Relaxed structures from a DFT study of a Ge dangling bond (backed by three Ge) near the interface of GeO2 on Ge(001)

They can include metastable forms and reference structures, such as a clean host or a free molecule. Learned potentials proposed many of the starting structures, and made any amorphous part.

A reaction's end (Ge124H7O64, net moment 1 μB), relaxed in r2SCAN:
195
Lattice="11.3532 0 0 0 11.3532 0 0.4811 -0.3806 28.5721" pbc="T T T"
H 4.327 9.284 0.041
O 4.974 4.858 0.091
O 5.773 0.588 0.581
O 3.137 2.844 0.805
O 8.552 8.239 0.774
H 11.12 5.444 1.001
Ge 7.198 1.383 1.306
Ge 2.01 7.447 1.28
Ge 9.737 9.485 1.292
Ge 1.946 1.665 1.424
Ge 4.258 4.045 1.494
Ge 10.159 4.375 1.519
Ge 3.84 9.179 1.468
Ge 7.427 7.123 1.646
Ge 0.172 8.413 2.639
Ge 8.585 11.2 2.637
Ge 0.158 2.765 2.741
Ge 2.923 5.647 2.737
Ge 3.031 11.193 2.683
Ge 5.896 2.809 2.811
Ge 5.711 8.369 2.842
Ge 8.72 5.611 3.013
Ge 4.466 1.274 4.132
Ge 10.049 1.278 4.074
Ge 1.5 9.896 4.129
Ge 1.529 4.211 4.178
Ge 10.195 7.064 4.247
Ge 7.164 9.874 4.155
Ge 7.236 4.186 4.302
Ge 4.375 6.923 4.264
Ge 3 2.739 5.513
Ge 8.656 8.472 5.549
Ge 8.683 2.705 5.585
Ge 2.936 8.439 5.563
Ge 5.826 11.276 5.634
Ge 11.444 11.27 5.574
Ge 0.177 5.6 5.665
Ge 5.792 5.562 5.7
Ge 1.549 1.349 6.948
Ge 7.253 1.329 7.037
Ge 4.371 4.116 7.048
Ge 10.078 4.158 7.011
Ge 7.254 7.044 6.993
Ge 4.377 9.843 6.995
Ge 10.042 9.86 7.025
Ge 1.58 7.021 7.054
Ge 2.954 -0.074 8.379
Ge 0.157 2.751 8.414
Ge 8.648 5.599 8.398
Ge 5.824 8.443 8.414
Ge 11.471 8.423 8.431
Ge 8.642 -0.087 8.463
Ge 5.821 2.733 8.451
Ge 2.985 5.58 8.459
Ge 4.369 1.314 9.835
Ge 10.084 1.34 9.836
Ge 7.236 4.202 9.828
Ge 4.431 7.012 9.837
Ge 1.56 9.851 9.807
Ge 1.551 4.158 9.87
Ge 10.047 6.998 9.853
Ge 7.214 9.851 9.883
Ge 11.497 -0.107 11.223
Ge 8.67 2.794 11.22
Ge 3.008 8.453 11.219
Ge 5.75 -0.096 11.278
Ge 2.99 2.739 11.284
Ge 5.825 5.596 11.271
Ge 11.468 5.578 11.267
Ge 8.637 8.419 11.293
Ge 7.176 1.414 12.574
Ge 1.586 7.025 12.592
Ge 1.561 1.272 12.656
Ge 4.404 4.19 12.697
Ge 10.061 4.164 12.713
Ge 7.196 7.017 12.728
Ge 4.347 9.849 12.75
Ge 10.105 9.842 12.67
Ge 8.598 -0.012 13.906
Ge 11.531 2.687 14.057
Ge 5.813 2.757 14.126
Ge 2.95 5.622 14.06
Ge 8.64 5.609 14.123
Ge 0.252 8.418 14.07
Ge 2.918 -0.107 14.212
Ge 5.745 8.416 14.178
Ge 10.051 1.25 15.388
Ge 1.594 4.129 15.44
Ge 10.189 6.978 15.438
Ge 7.285 9.908 15.363
Ge 4.432 1.287 15.543
Ge 7.232 4.195 15.569
Ge 4.25 7.024 15.618
Ge 1.544 9.783 15.727
Ge 9.172 8.885 16.538
Ge 10.866 10.748 16.737
Ge 8.951 2.932 16.77
Ge 11.34 5.311 16.823
Ge 3.3 3.028 16.879
Ge 5.599 5.467 16.908
O 10.092 4.152 17.315
Ge 2.982 8.418 17.29
H 6.141 1.104 17.443
Ge 6.546 10.976 17.417
O 4.464 4.224 17.496
H 0.612 5.723 18.132
O 8.494 8.294 18.072
O 10.9 0.172 18.345
O 6.202 6.443 18.262
O 8.483 2.23 18.351
O 2.51 2.458 18.36
O 8.025 10.928 18.414
Ge 4.753 9.698 18.478
H 8.296 0.502 18.564
O 2.17 7.424 18.605
O 3.907 11.051 19.257
O 10.754 7.353 19.468
O 6.72 3.94 19.574
Ge 9.236 8.249 19.645
O 1.127 9.684 19.671
Ge 6.328 7.197 19.84
Ge 1.024 7.949 19.844
O 5.428 8.692 19.785
Ge 8.239 3.094 19.852
Ge 11.09 10.728 19.881
Ge 2.597 2.964 20.028
O 9.61 4.091 20.218
O 3.829 4.176 20.277
O 1.095 3.758 20.399
O 9.728 9.752 20.415
O 7.95 7.438 20.499
Ge 5.479 4.398 20.751
Ge 3.945 0.229 20.908
O 11.5 0.655 20.957
O 5.648 6.108 21.049
O 2.851 1.575 21.052
O 8.033 1.921 21.129
O 5.593 0.68 21.296
Ge 10.97 3.908 21.305
O 1.345 7.56 21.524
O 3.475 10.245 21.916
Ge 6.569 1.881 22.094
O 5.85 3.478 22.191
O 10.95 5.404 22.155
O 10.681 2.717 22.538
Ge 11.216 1.062 22.625
O 5.687 8.424 22.592
Ge 0.472 6.733 22.814
O 10.011 -0.017 23.224
Ge 4.416 9.506 23.182
O 3.366 2.822 23.585
O 10.477 7.572 23.613
O 1.254 0.95 23.681
O 7.013 1.49 23.717
O 7.723 6.448 23.717
Ge 6.128 7.194 23.787
H 3.905 3.507 23.999
O 4.691 6.155 24
O 1.72 6.257 23.95
O 3.229 8.638 24.122
O 5.025 10.84 24.138
Ge 6.568 0.088 24.649
Ge 2.068 2.215 24.575
Ge 9.26 6.755 24.611
Ge 3.208 6.954 24.587
O 7.927 10.338 24.657
Ge 9.528 -0.283 24.89
O 0.953 3.524 24.858
O 10.041 5.271 25.123
O 6.042 8.266 25.186
O 10.521 9.791 25.52
H 9.52 0.971 25.739
O 2.781 1.501 26.002
Ge 11.239 4.317 25.973
O 8.758 7.668 26.036
O 6.414 0.689 26.287
O 3.107 6.748 26.323
Ge 7.111 8.042 26.536
O 1.722 10.144 26.506
O 10.372 3.02 26.788
O 11.784 7.713 26.913
Ge 11.522 9.435 26.879
Ge 2.645 0.145 27.076
O 0.891 5.092 27.19
O 6.404 6.624 27.266
Ge 1.731 6.633 27.43
O 6.914 9.475 27.521
O 4.194 10.787 27.471
O 8.092 4.35 27.643
Ge 5.933 10.953 27.555
Ge 9.34 3.236 28.201
Ge 6.932 5.423 28.428
O 10.775 9.924 28.39
O 1.755 0.664 28.491
O 8.597 1.658 28.506

A reaction's end (Ge124H7O64, net moment 1 μB), relaxed in r2SCAN:
195
Lattice="11.3532 0 0 0 11.3532 0 0.4811 -0.3806 28.5721" pbc="T T T"
O 4.991 4.839 0.102
H 4.337 9.29 0.056
O 5.772 0.585 0.578
O 3.153 2.824 0.815
O 8.567 8.225 0.782
H 11.134 5.423 1.007
Ge 7.203 1.369 1.311
Ge 2.022 7.437 1.288
Ge 9.75 9.47 1.307
Ge 1.964 1.647 1.443
Ge 4.27 4.028 1.506
Ge 10.173 4.357 1.53
Ge 3.855 9.169 1.484
Ge 7.442 7.109 1.657
Ge 8.591 11.185 2.645
Ge 2.934 5.63 2.745
Ge 0.184 8.396 2.655
Ge 3.046 11.177 2.707
Ge 0.171 2.746 2.754
Ge 5.907 2.79 2.826
Ge 5.725 8.351 2.855
Ge 8.734 5.594 3.025
Ge 10.06 1.257 4.086
Ge 1.514 9.876 4.148
Ge 4.483 1.254 4.155
Ge 1.543 4.193 4.192
Ge 7.178 9.854 4.17
Ge 7.252 4.165 4.315
Ge 4.387 6.903 4.275
Ge 10.21 7.043 4.265
Ge 3.013 2.72 5.532
Ge 8.698 2.683 5.6
Ge 2.951 8.416 5.579
Ge 8.67 8.452 5.568
Ge 0.102 11.25 5.59
Ge 5.804 5.54 5.712
Ge 0.192 5.578 5.684
Ge 5.844 11.251 5.655
Ge 1.562 1.327 6.966
Ge 10.094 4.131 7.03
Ge 7.265 7.02 7.01
Ge 4.393 9.816 7.015
Ge 10.059 9.839 7.045
Ge 7.274 1.302 7.057
Ge 4.387 4.095 7.066
Ge 1.598 6.997 7.073
Ge 2.969 -0.099 8.396
Ge 0.173 2.725 8.437
Ge 8.661 5.572 8.412
Ge 5.835 8.413 8.439
Ge 11.49 8.402 8.449
Ge 8.665 -0.109 8.49
Ge 5.837 2.703 8.464
Ge 3.001 5.558 8.482
Ge 7.254 4.166 9.841
Ge 1.581 9.826 9.833
Ge 4.383 1.289 9.851
Ge 10.113 1.311 9.872
Ge 1.569 4.132 9.892
Ge 4.446 6.981 9.875
Ge 10.063 6.971 9.862
Ge 7.229 9.825 9.899
Ge 8.692 2.772 11.242
Ge 5.765 -0.122 11.292
Ge 11.534 -0.134 11.265
Ge 3.004 2.708 11.305
Ge 5.841 5.545 11.293
Ge 11.484 5.557 11.28
Ge 3.022 8.433 11.256
Ge 8.652 8.385 11.299
Ge 7.196 1.383 12.585
Ge 1.59 7.001 12.622
Ge 1.607 1.24 12.712
Ge 4.416 4.144 12.732
Ge 10.09 4.142 12.735
Ge 7.221 6.97 12.729
Ge 10.119 9.805 12.68
Ge 4.374 9.83 12.784
Ge 8.609 -0.056 13.903
Ge 5.844 2.719 14.148
Ge 11.554 2.666 14.078
Ge 2.955 5.591 14.075
Ge 8.67 5.59 14.141
Ge 0.243 8.385 14.105
Ge 5.775 8.373 14.173
Ge 2.985 -0.12 14.286
Ge 10.055 1.222 15.381
Ge 7.312 9.861 15.371
Ge 1.621 4.094 15.476
Ge 10.197 6.942 15.511
Ge 7.25 4.173 15.567
Ge 4.256 7.009 15.612
Ge 4.548 1.246 15.669
Ge 1.557 9.756 15.739
Ge 9.182 8.885 16.558
Ge 10.876 10.732 16.733
Ge 8.941 2.883 16.772
Ge 3.339 3.015 16.892
Ge 11.353 5.251 16.863
Ge 5.619 5.459 16.887
Ge 6.119 -0.163 17.014
O 10.098 4.085 17.326
Ge 2.947 8.366 17.295
O 4.482 4.237 17.519
H 0.594 5.641 18.194
O 6.307 6.455 18.194
O 8.465 8.583 18.155
O 10.742 0.116 18.367
O 8.453 2.209 18.367
O 2.534 2.441 18.37
Ge 4.708 9.721 18.362
O 2.131 7.37 18.607
H 7.969 0.599 18.85
O 7.434 -0.199 19.042
O 3.926 11.068 19.235
O 10.711 7.37 19.436
O 6.723 3.977 19.562
O 1.106 9.673 19.613
Ge 9.225 8.297 19.69
O 5.502 8.773 19.656
H 6.92 0.031 19.836
Ge 8.239 3.129 19.843
Ge 6.338 7.241 19.76
Ge 0.99 7.939 19.822
Ge 11.083 10.72 19.901
Ge 2.608 2.966 20.029
O 9.619 4.107 20.212
O 3.81 4.207 20.271
O 1.094 3.736 20.397
O 7.939 7.438 20.486
O 9.752 9.752 20.527
Ge 5.465 4.452 20.713
Ge 3.968 0.231 20.884
O 11.564 0.642 20.956
O 5.597 6.172 20.956
O 2.907 1.595 21.07
O 8.016 1.972 21.139
O 5.635 0.705 21.25
Ge 10.975 3.906 21.304
O 1.302 7.587 21.511
O 3.507 10.25 21.895
Ge 6.547 1.947 22.101
O 5.827 3.54 22.167
O 10.959 5.398 22.159
O 10.681 2.703 22.523
Ge 11.262 1.062 22.621
O 5.703 8.442 22.586
Ge 0.466 6.741 22.811
O 10.066 -0.026 23.222
Ge 4.43 9.52 23.179
O 3.401 2.851 23.621
O 10.472 7.57 23.619
O 1.304 0.97 23.671
O 6.968 1.551 23.726
O 7.725 6.451 23.712
Ge 6.138 7.21 23.785
O 1.731 6.272 23.931
H 3.908 3.564 24.028
O 4.697 6.174 23.983
O 3.239 8.655 24.117
O 5.032 10.867 24.118
Ge 6.568 0.122 24.644
Ge 2.091 2.234 24.591
Ge 9.259 6.749 24.617
Ge 3.213 6.969 24.578
O 7.932 10.382 24.609
Ge 9.54 -0.268 24.879
O 0.951 3.527 24.854
O 10.041 5.263 25.121
O 6.052 8.274 25.189
O 10.481 9.79 25.551
H 9.532 0.996 25.714
O 2.783 1.524 26.029
Ge 11.242 4.317 25.978
O 8.755 7.655 26.042
O 6.424 0.692 26.291
O 3.114 6.75 26.311
Ge 7.11 8.032 26.546
O 1.7 10.18 26.473
O 10.382 3.017 26.796
O 11.803 7.723 26.897
Ge 11.523 9.443 26.883
Ge 2.652 0.147 27.079
O 0.896 5.1 27.186
O 6.402 6.617 27.278
Ge 1.741 6.639 27.429
O 4.201 10.766 27.438
O 6.927 9.476 27.517
O 8.105 4.347 27.648
Ge 5.938 10.947 27.553
Ge 9.349 3.228 28.211
Ge 6.942 5.413 28.438
O 10.801 9.913 28.411
O 1.777 0.634 28.512
O 8.601 1.65 28.512

A reaction's end (Ge124H7O64, net moment 1 μB), relaxed in r2SCAN:
195
Lattice="11.3532 0 0 0 11.3532 0 0.4811 -0.3806 28.5721" pbc="T T T"
H 4.342 9.301 0.049
O 5.055 4.796 0.104
O 5.784 0.624 0.575
O 3.169 2.862 0.813
O 8.588 8.266 0.788
H 11.148 5.467 1.01
Ge 7.21 1.407 1.313
Ge 2.039 7.467 1.303
Ge 9.766 9.516 1.307
Ge 1.976 1.686 1.428
Ge 4.295 4.048 1.515
Ge 10.193 4.397 1.533
Ge 3.873 9.2 1.48
Ge 7.471 7.146 1.664
Ge 8.62 11.236 2.639
Ge 0.202 2.793 2.749
Ge 2.973 5.671 2.743
Ge 0.207 8.447 2.653
Ge 3.07 11.219 2.687
Ge 5.93 2.825 2.84
Ge 5.755 8.399 2.845
Ge 8.765 5.639 3.03
Ge 10.094 1.308 4.075
Ge 1.545 9.929 4.136
Ge 4.506 1.291 4.152
Ge 1.58 4.24 4.184
Ge 7.211 9.905 4.157
Ge 7.282 4.212 4.313
Ge 4.426 6.95 4.266
Ge 10.241 7.094 4.261
Ge 3.051 2.773 5.522
Ge 0.142 -0.044 5.577
Ge 5.887 -0.05 5.644
Ge 8.742 2.739 5.587
Ge 2.993 8.473 5.556
Ge 8.707 8.512 5.557
Ge 0.239 5.637 5.671
Ge 5.846 5.597 5.705
Ge 1.603 1.386 6.955
Ge 7.321 1.363 7.039
Ge 10.141 4.191 7.009
Ge 7.308 7.083 6.998
Ge 4.442 9.868 6.993
Ge 10.102 9.9 7.029
Ge 4.428 4.153 7.053
Ge 1.649 7.062 7.052
Ge 3.033 -0.034 8.363
Ge 0.223 2.796 8.422
Ge 5.893 2.773 8.443
Ge 8.721 5.645 8.385
Ge 0.193 8.471 8.421
Ge 5.879 8.474 8.427
Ge 8.715 -0.041 8.473
Ge 3.047 5.624 8.461
Ge 4.442 1.357 9.821
Ge 7.308 4.251 9.808
Ge 10.134 7.037 9.833
Ge 1.651 9.896 9.791
Ge 10.163 1.386 9.854
Ge 1.619 4.209 9.875
Ge 4.487 7.043 9.862
Ge 7.281 9.89 9.875
Ge 0.273 -0.046 11.213
Ge 8.747 2.871 11.212
Ge 3.059 8.496 11.236
Ge 5.816 -0.055 11.263
Ge 3.071 2.788 11.266
Ge 0.192 5.636 11.271
Ge 5.902 5.622 11.271
Ge 8.724 8.454 11.255
Ge 7.248 1.474 12.533
Ge 1.644 7.07 12.637
Ge 10.234 9.868 12.595
Ge 1.676 1.337 12.676
Ge 4.48 4.215 12.706
Ge 10.143 4.232 12.725
Ge 7.295 7.049 12.69
Ge 4.425 9.89 12.746
Ge 8.782 0.08 13.747
Ge 0.282 2.77 14.048
Ge 5.896 2.783 14.132
Ge 3.061 5.681 14.069
Ge 8.697 5.663 14.137
Ge 5.847 8.442 14.119
Ge 0.277 8.466 14.107
Ge 2.978 -0.096 14.229
Ge 7.459 9.995 15.121
Ge 10.144 1.32 15.331
Ge 1.662 4.229 15.456
Ge 10.188 7.048 15.52
Ge 4.46 1.345 15.585
Ge 7.295 4.233 15.579
Ge 4.339 7.11 15.625
Ge 1.61 9.787 15.762
Ge 9.193 9.043 16.534
Ge 6.218 0.027 16.64
Ge 9.015 2.947 16.748
Ge 10.95 10.84 16.703
Ge 11.371 5.364 16.849
Ge 3.32 3.111 16.904
Ge 5.655 5.513 16.909
O 10.166 4.149 17.314
Ge 2.63 8.049 17.327
O 4.501 4.295 17.521
O 5.792 9.767 17.573
H 6.968 0.788 17.724
H 6.65 9.377 17.897
O 8.297 8.871 18.114
H 0.614 5.781 18.174
O 10.867 0.266 18.315
O 8.548 2.18 18.287
O 6.329 6.421 18.301
O 2.529 2.488 18.366
Ge 4.29 9.328 18.614
O 2.036 7.304 18.981
O 3.986 10.971 19.178
O 10.539 7.55 19.429
O 6.748 3.81 19.564
Ge 9.071 8.492 19.658
O 1 9.743 19.696
Ge 8.293 2.983 19.806
Ge 6.254 7.121 19.906
O 5.197 8.51 19.888
Ge 11.019 10.863 19.873
Ge 0.812 8.021 19.984
Ge 2.617 2.927 20.054
O 9.637 4.01 20.21
O 3.873 4.112 20.31
O 9.571 10 20.402
O 1.135 3.708 20.504
O 7.839 7.61 20.498
Ge 4.004 0.157 20.842
Ge 5.536 4.268 20.76
O 11.443 0.775 20.964
O 2.899 1.486 21
O 8.105 1.81 21.09
O 5.74 5.965 21.115
O 5.655 0.579 21.231
Ge 10.969 3.892 21.336
O 1.033 7.814 21.701
O 3.512 10.166 21.832
Ge 6.644 1.757 22.053
O 10.932 5.452 22.065
O 5.9 3.338 22.19
O 10.658 2.763 22.627
O 5.67 8.328 22.62
Ge 11.174 1.095 22.66
Ge 11.683 6.758 22.902
Ge 4.403 9.446 23.147
O 9.998 -0.026 23.241
O 3.344 2.813 23.543
O 1.229 0.956 23.689
O 7.082 1.36 23.674
O 10.311 7.534 23.691
O 7.628 6.331 23.832
H 3.892 3.501 23.941
Ge 6.057 7.12 23.856
O 4.598 6.112 24.035
O 1.618 6.272 23.991
O 3.188 8.619 24.087
O 5.024 10.791 24.081
Ge 6.569 -0.002 24.631
Ge 2.073 2.211 24.57
Ge 3.127 6.95 24.6
Ge 9.162 6.677 24.71
O 7.927 10.244 24.673
O 0.993 3.54 24.892
Ge 9.511 11.02 24.902
O 10.037 5.222 25.14
O 5.982 8.23 25.228
O 10.526 9.759 25.53
H 9.467 0.912 25.763
O 2.809 1.488 25.979
Ge 11.255 4.301 26.004
O 8.694 7.611 26.124
O 6.4 0.652 26.247
O 3.069 6.781 26.338
O 1.721 10.155 26.519
Ge 7.048 8.028 26.587
O 10.404 2.997 26.818
Ge 11.524 9.446 26.902
O 11.766 7.724 26.979
Ge 2.647 0.158 27.081
O 0.883 5.102 27.22
O 6.338 6.631 27.348
Ge 1.72 6.643 27.473
O 6.897 9.484 27.54
O 4.191 10.8 27.491
O 8.161 4.417 27.638
Ge 5.929 10.969 27.562
Ge 9.365 3.258 28.218
O 10.781 9.97 28.402
O 1.769 0.703 28.492
O 8.582 1.7 28.506
Ge 6.967 5.427 28.46

A reaction's end (Ge124H7O64, net moment 1 μB), relaxed in HSE06:
195
Lattice="11.3532 0 0 0 11.3532 0 0.4811 -0.3806 28.5721" pbc="T T T"
O 5.032 4.806 0.143
H 4.316 9.306 0.069
O 5.781 0.582 0.559
O 3.157 2.835 0.849
O 8.584 8.246 0.815
H 11.157 5.432 1.023
Ge 7.188 1.363 1.321
Ge 2.024 7.437 1.309
Ge 9.762 9.487 1.334
Ge 1.968 1.658 1.448
Ge 4.279 4.025 1.536
Ge 10.19 4.369 1.544
Ge 3.857 9.174 1.504
Ge 7.464 7.121 1.668
Ge 0.193 8.406 2.673
Ge 3.049 11.187 2.714
Ge 8.597 11.199 2.659
Ge 0.184 2.755 2.764
Ge 5.91 2.783 2.848
Ge 2.948 5.64 2.758
Ge 5.742 8.36 2.859
Ge 8.75 5.604 3.037
Ge 10.076 1.268 4.089
Ge 4.49 1.253 4.172
Ge 1.56 4.2 4.199
Ge 1.528 9.888 4.154
Ge 7.192 9.862 4.178
Ge 7.269 4.17 4.317
Ge 4.409 6.912 4.276
Ge 10.226 7.051 4.279
Ge 3.032 2.732 5.538
Ge 8.725 2.697 5.597
Ge 2.978 8.434 5.567
Ge 8.688 8.466 5.574
Ge 0.12 11.265 5.592
Ge 0.219 5.591 5.691
Ge 5.827 5.551 5.71
Ge 5.865 11.257 5.665
Ge 1.583 1.34 6.968
Ge 7.309 1.313 7.049
Ge 10.121 4.141 7.029
Ge 7.287 7.03 7.009
Ge 4.415 9.822 7.018
Ge 10.084 9.853 7.044
Ge 4.414 4.107 7.064
Ge 1.637 7.019 7.061
Ge 2.994 -0.086 8.391
Ge 0.203 2.743 8.439
Ge 5.871 2.712 8.448
Ge 8.694 5.59 8.403
Ge 0.177 8.421 8.431
Ge 5.861 8.423 8.44
Ge 8.701 -0.089 8.49
Ge 3.033 5.579 8.47
Ge 4.418 1.304 9.832
Ge 7.288 4.174 9.818
Ge 10.116 6.988 9.836
Ge 1.609 9.843 9.828
Ge 10.156 1.325 9.88
Ge 1.605 4.162 9.878
Ge 4.471 6.994 9.878
Ge 7.264 9.84 9.884
Ge 8.732 2.799 11.231
Ge 0.232 -0.112 11.278
Ge 5.791 -0.115 11.27
Ge 3.045 2.735 11.273
Ge 5.881 5.544 11.269
Ge 11.526 5.584 11.268
Ge 3.039 8.448 11.255
Ge 8.714 8.409 11.259
Ge 7.228 1.399 12.546
Ge 1.607 7.023 12.639
Ge 1.683 1.273 12.703
Ge 4.447 4.16 12.716
Ge 10.142 4.167 12.722
Ge 7.299 6.968 12.652
Ge 10.163 9.817 12.677
Ge 4.411 9.837 12.767
Ge 8.651 -0.021 13.867
Ge 0.257 2.693 14.054
Ge 5.896 2.733 14.115
Ge 3.008 5.62 14.066
Ge 8.718 5.621 14.115
Ge 5.815 8.31 14.067
Ge 0.267 8.417 14.14
Ge 3.016 -0.13 14.289
Ge 7.348 9.803 15.226
Ge 10.11 1.247 15.346
Ge 1.654 4.138 15.463
Ge 7.287 4.205 15.518
Ge 10.206 6.962 15.545
Ge 4.565 1.306 15.645
Ge 4.285 7.066 15.595
Ge 1.63 9.734 15.782
Ge 9.21 8.96 16.542
Ge 8.984 2.919 16.712
Ge 10.943 10.767 16.703
Ge 5.649 5.481 16.826
Ge 5.871 10.886 16.798
Ge 3.354 3.064 16.901
Ge 11.374 5.267 16.873
O 10.142 4.073 17.328
Ge 2.745 8.105 17.367
O 4.527 4.264 17.491
O 6.429 6.413 18.133
O 7.14 0.053 18.19
H 7.685 0.925 18.21
H 0.616 5.697 18.196
O 8.462 9.005 18.196
O 10.712 0.112 18.345
O 8.413 2.189 18.28
Ge 4.487 9.551 18.341
O 2.531 2.469 18.35
H 7.713 10.624 18.37
O 2.104 7.296 18.936
O 3.947 11.015 19.191
O 10.63 7.499 19.422
O 6.751 3.913 19.543
O 5.501 8.716 19.55
Ge 6.322 7.19 19.693
Ge 9.17 8.423 19.698
O 1.037 9.716 19.683
Ge 8.244 3.04 19.819
Ge 11.036 10.788 19.913
Ge 2.602 2.913 20.032
Ge 0.896 7.993 19.961
O 9.646 3.981 20.17
O 3.847 4.101 20.265
O 7.911 7.473 20.399
O 1.117 3.696 20.454
O 9.664 9.875 20.546
Ge 5.492 4.385 20.684
Ge 3.973 0.167 20.845
O 5.6 6.109 20.872
O 11.468 0.725 20.963
O 2.871 1.499 21.007
O 8.014 1.879 21.092
O 5.583 0.682 21.275
Ge 10.972 3.883 21.306
O 1.079 7.767 21.676
O 3.528 10.171 21.843
Ge 6.555 1.881 22.066
O 5.893 3.499 22.134
O 10.943 5.428 22.055
O 10.673 2.738 22.576
O 5.659 8.347 22.602
Ge 11.235 1.091 22.652
Ge 11.704 6.737 22.877
Ge 4.408 9.461 23.16
O 10.085 -0.023 23.275
O 3.381 2.888 23.613
O 1.302 1.006 23.657
O 6.965 1.494 23.693
O 10.337 7.499 23.68
O 7.632 6.349 23.776
Ge 6.062 7.133 23.818
H 3.888 3.604 24.008
O 4.609 6.122 24.001
O 1.644 6.264 23.956
O 3.212 8.615 24.104
O 5.031 10.796 24.094
Ge 6.548 0.083 24.621
Ge 2.096 2.249 24.59
Ge 3.139 6.941 24.584
O 7.915 10.355 24.606
Ge 9.157 6.661 24.675
Ge 9.511 -0.296 24.907
O 0.961 3.526 24.909
O 10.006 5.205 25.14
O 5.992 8.208 25.203
O 10.426 9.767 25.616
H 9.48 0.966 25.746
O 2.801 1.524 26.008
Ge 11.223 4.295 26.009
O 8.668 7.582 26.082
O 6.387 0.659 26.261
O 3.059 6.735 26.315
O 1.653 10.241 26.464
Ge 7.036 8.001 26.569
O 10.38 2.998 26.832
Ge 11.513 9.467 26.917
O 0.461 7.759 26.967
Ge 2.64 0.171 27.078
O 0.837 5.123 27.212
O 6.343 6.611 27.344
Ge 1.719 6.634 27.46
O 6.867 9.463 27.498
O 4.175 10.78 27.454
Ge 5.91 10.947 27.546
O 8.127 4.368 27.678
Ge 9.349 3.23 28.238
O 1.785 0.676 28.509
Ge 6.948 5.409 28.466
O 10.828 9.938 28.455
O 8.593 1.67 28.55
